PET-OMat-S (machine-learned potential) gives YPd2P2 [P4/nmm] an atomic volume of 17.2 Å³/atom.